{"formula": "tetragonal AlZr2Mg", "sg": "I4/mmm, No. 139", "xc": "PBEsol", "lowest optical phonon at the zone centre (negative if imaginary) [cm⁻¹]": 127.5, "resistivity from phonons at 300 K (in the basal plane) [μΩ cm]": 24.07, "resistivity from phonons at 300 K (along c) [μΩ cm]": 61.64, "electron-phonon coupling constant λ": 0.516, "electrons' mean free path at 300 K [nm]": 3.947}
{"formula": "cubic Fe2LaSrO6", "sg": "Fm-3m, No. 225", "xc": "PBEsol", "volume [Å³ per atom]": 10.9}